First-principles data

DFT (r2SCAN) gives Ba3SrO4 (Pm-3m) a bulk-to-shear modulus ratio of 1.93, a speed of longitudinal sound waves of 4.83 km/s, a transverse wave speed c$_T$ of 2.67 km/s, a mean sound velocity v$_m$ of 2.98 km/s, a θ$_{Debye}$ of 325 K and a minimum lattice contribution to the thermal conductivity of 0.76 W/m·K. DFT (r2SCAN) predicts that Y4MnS7 (Cm) has a bulk-to-shear modulus ratio of 2.08, a speed of longitudinal sound waves of 5.64 km/s, a transverse wave speed c$_T$ of 3.05 km/s, a mean sound velocity v$_m$ of 3.41 km/s, a θ$_{Debye}$ of 362 K and a minimum lattice contribution to the thermal conductivity of 0.83 W/m·K. DFT (r2SCAN) predicts that orthorhombic Mg$_2$Rh$_3$Si (Cmmm) (remark: metallic, and in good metals electrons carry most of the heat) has a bulk-to-shear modulus ratio of 1.80, a speed of longitudinal sound waves of 6.02 km/s, a transverse wave speed c$_T$ of 3.40 km/s, a mean sound velocity v$_m$ of 3.78 km/s, a θ$_{Debye}$ of 469 K and a minimum lattice contribution to the thermal conductivity of 1.2 W/m·K. DFT (r2SCAN) gives tetragonal Rh$_2$NbGa (P4/mmm) (remark: metallic, and in good metals electrons carry most of the heat) a bulk-to-shear modulus ratio of 2.20, a speed of longitudinal sound waves of 5.92 km/s, a transverse wave speed c$_T$ of 3.15 km/s, a mean sound velocity v$_m$ of 3.52 km/s, a θ$_{Debye}$ of 429 K and a minimum lattice contribution to the thermal conductivity of 1.1 W/m·K. r²SCAN+rVV10 gives orthorhombic ScOBr (scandium oxybromide) (Pmmn) a bulk-to-shear modulus ratio of 1.53, a speed of longitudinal sound waves of 4.36 km/s, a transverse wave speed c$_T$ of 2.58 km/s, a mean sound velocity v$_m$ of 2.85 km/s, a θ$_{Debye}$ of 312 K and a minimum lattice contribution to the thermal conductivity of 0.71 W/m·K. DFT (r2SCAN) gives tetragonal NbNi$_3$Zn$_2$ (P4/mmm) (remark: metallic, and in good metals electrons carry most of the heat) a bulk-to-shear modulus ratio of 2.48, a speed of longitudinal sound waves of 5.60 km/s, a transverse wave speed c$_T$ of 2.87 km/s, a mean sound velocity v$_m$ of 3.21 km/s, a θ$_{Debye}$ of 414 K and a minimum lattice contribution to the thermal conductivity of 1.2 W/m·K. DFT (r2SCAN) predicts that ZnSe2O5 (C2/c) has a bulk-to-shear modulus ratio of 1.98, a speed of longitudinal sound waves of 4.29 km/s, a transverse wave speed c$_T$ of 2.36 km/s, a mean sound velocity v$_m$ of 2.63 km/s, a θ$_{Debye}$ of 330 K and a minimum lattice contribution to the thermal conductivity of 0.89 W/m·K. DFT (r2SCAN) gives orthorhombic Ta$_4$WMo$_3$ (Pmmm) (remark: metallic, and in good metals electrons carry most of the heat) a bulk-to-shear modulus ratio of 3.14, a speed of longitudinal sound waves of 4.83 km/s, a transverse wave speed c$_T$ of 2.28 km/s, a mean sound velocity v$_m$ of 2.57 km/s, a θ$_{Debye}$ of 300 K and a minimum lattice contribution to the thermal conductivity of 0.80 W/m·K. DFT (r2SCAN) gives hexagonal LaNi$_2$Si (P6$_3$/mmc) (remark: metallic, and in good metals electrons carry most of the heat) a bulk-to-shear modulus ratio of 3.19, a speed of longitudinal sound waves of 4.84 km/s, a transverse wave speed c$_T$ of 2.27 km/s, a mean sound velocity v$_m$ of 2.56 km/s, a θ$_{Debye}$ of 294 K and a minimum lattice contribution to the thermal conductivity of 0.78 W/m·K. DFT (r2SCAN) gives ThFeAsN (P4/nmm) a bulk-to-shear modulus ratio of 1.82, a speed of longitudinal sound waves of 4.26 km/s, a transverse wave speed c$_T$ of 2.40 km/s, a mean sound velocity v$_m$ of 2.67 km/s, a θ$_{Debye}$ of 303 K and a minimum lattice contribution to the thermal conductivity of 0.73 W/m·K. DFT (r2SCAN) gives orthorhombic TiBi$_2$ (Fddd) (remark: metallic, and in good metals electrons carry most of the heat) a bulk-to-shear modulus ratio of 2.03, a speed of longitudinal sound waves of 3.50 km/s, a transverse wave speed c$_T$ of 1.91 km/s, a mean sound velocity v$_m$ of 2.13 km/s, a θ$_{Debye}$ of 219 K and a minimum lattice contribution to the thermal conductivity of 0.49 W/m·K. DFT (r2SCAN) gives tetragonal Ca$_3$La$_4$ (I4/mmm) (remark: metallic, and in good metals electrons carry most of the heat) a bulk-to-shear modulus ratio of 1.69, a speed of longitudinal sound waves of 3.03 km/s, a transverse wave speed c$_T$ of 1.74 km/s, a mean sound velocity v$_m$ of 1.94 km/s, a θ$_{Debye}$ of 168 K and a minimum lattice contribution to the thermal conductivity of 0.31 W/m·K. DFT (r2SCAN) gives Y4Rh2Ir (R-3m) (remark: metallic, and in good metals electrons carry most of the heat) a bulk-to-shear modulus ratio of 2.58, a speed of longitudinal sound waves of 4.23 km/s, a transverse wave speed c$_T$ of 2.14 km/s, a mean sound velocity v$_m$ of 2.40 km/s, a θ$_{Debye}$ of 253 K and a minimum lattice contribution to the thermal conductivity of 0.59 W/m·K. DFT (r2SCAN) gives hexagonal Sc$_3$NiPd$_2$Al$_3$ (P$\bar{6}$2m) (remark: metallic, and in good metals electrons carry most of the heat) a bulk-to-shear modulus ratio of 3.73, a speed of longitudinal sound waves of 5.47 km/s, a transverse wave speed c$_T$ of 2.43 km/s, a mean sound velocity v$_m$ of 2.74 km/s, a θ$_{Debye}$ of 318 K and a minimum lattice contribution to the thermal conductivity of 0.87 W/m·K. DFT (r2SCAN) predicts that monoclinic CoRhAs$_2$ (P2$_1$/m) (remark: metallic, and in good metals electrons carry most of the heat) has a bulk-to-shear modulus ratio of 2.08, a speed of longitudinal sound waves of 5.47 km/s, a transverse wave speed c$_T$ of 2.96 km/s, a mean sound velocity v$_m$ of 3.30 km/s, a θ$_{Debye}$ of 403 K and a minimum lattice contribution to the thermal conductivity of 1.1 W/m·K. DFT (r2SCAN) gives Hf2CoAl3 (P63/mmc) (remark: metallic, and in good metals electrons carry most of the heat) a bulk-to-shear modulus ratio of 1.30, a speed of longitudinal sound waves of 5.71 km/s, a transverse wave speed c$_T$ of 3.51 km/s, a mean sound velocity v$_m$ of 3.88 km/s, a θ$_{Debye}$ of 457 K and a minimum lattice contribution to the thermal conductivity of 1.1 W/m·K. r²SCAN+U gives YVF6 (Fm-3m) a bulk-to-shear modulus ratio of 2.46, a speed of longitudinal sound waves of 6.87 km/s, a transverse wave speed c$_T$ of 3.53 km/s, a mean sound velocity v$_m$ of 3.95 km/s, a θ$_{Debye}$ of 454 K and a minimum lattice contribution to the thermal conductivity of 1.2 W/m·K. DFT (r2SCAN) predicts that Hf2CTe (P63/mmc) (remark: metallic, and in good metals electrons carry most of the heat) has a bulk-to-shear modulus ratio of 1.44, a speed of longitudinal sound waves of 4.96 km/s, a transverse wave speed c$_T$ of 2.98 km/s, a mean sound velocity v$_m$ of 3.29 km/s, a θ$_{Debye}$ of 377 K and a minimum lattice contribution to the thermal conductivity of 0.90 W/m·K. DFT (r2SCAN) predicts that hexagonal Ta$_2$BS (P6$_3$/mmc) (remark: metallic, and in good metals electrons carry most of the heat) has a bulk-to-shear modulus ratio of 1.55, a speed of longitudinal sound waves of 5.59 km/s, a transverse wave speed c$_T$ of 3.29 km/s, a mean sound velocity v$_m$ of 3.65 km/s, a θ$_{Debye}$ of 450 K and a minimum lattice contribution to the thermal conductivity of 1.2 W/m·K. DFT (r2SCAN) predicts that monoclinic Pd$_8$AuSe$_2$ (Cm) (remark: metallic, and in good metals electrons carry most of the heat) has a bulk-to-shear modulus ratio of 5.83, a speed of longitudinal sound waves of 4.00 km/s, a transverse wave speed c$_T$ of 1.50 km/s, a mean sound velocity v$_m$ of 1.70 km/s, a θ$_{Debye}$ of 200 K and a minimum lattice contribution to the thermal conductivity of 0.61 W/m·K. r²SCAN+U predicts that CaV4O6 (P21/m) has a bulk-to-shear modulus ratio of 2.04, a speed of longitudinal sound waves of 7.67 km/s, a transverse wave speed c$_T$ of 4.18 km/s, a mean sound velocity v$_m$ of 4.66 km/s, a θ$_{Debye}$ of 634 K and a minimum lattice contribution to the thermal conductivity of 1.9 W/m·K. r²SCAN+rVV10 gives monoclinic Ga$_2$Te$_5$ (digallium pentatelluride) (C2/m) a bulk-to-shear modulus ratio of 1.50, a speed of longitudinal sound waves of 2.64 km/s, a transverse wave speed c$_T$ of 1.57 km/s, a mean sound velocity v$_m$ of 1.74 km/s, a θ$_{Debye}$ of 163 K and a minimum lattice contribution to the thermal conductivity of 0.32 W/m·K. r²SCAN+rVV10 gives AuBr (P42/ncm) a bulk-to-shear modulus ratio of 2.49, a speed of longitudinal sound waves of 1.95 km/s, a transverse wave speed c$_T$ of 1.00 km/s, a mean sound velocity v$_m$ of 1.12 km/s, a θ$_{Debye}$ of 111 K and a minimum lattice contribution to the thermal conductivity of 0.24 W/m·K. r²SCAN+rVV10 gives orthorhombic Bi(HSeO$_3$)(SeO$_3$) (Cmc2$_1$) a bulk-to-shear modulus ratio of 1.84, a speed of longitudinal sound waves of 2.25 km/s, a transverse wave speed c$_T$ of 1.26 km/s, a mean sound velocity v$_m$ of 1.41 km/s, a θ$_{Debye}$ of 165 K and a minimum lattice contribution to the thermal conductivity of 0.41 W/m·K.